- orthorhombic AgBaSScSe2 (space group Cmcm, no. 63): r2SCAN K_0 54 GPa
- trigonal O7Si2Tl6 (space group P-3, no. 147): r2SCAN K_0 21 GPa